Computed values

compound & space group & system & method & D(E) averaged from about 0.2 eV below to about 0.2 eV above E$_{F}$ [states/eV per atom] & mean carrier speed at the Fermi energy [10⁵ m/s] \\
\hline
GaInAs$_{2}$ & R-3m, #166 & (11-20) plane strained biaxially by -0.75% & r²SCAN-L & 0.553 & 7.252 \\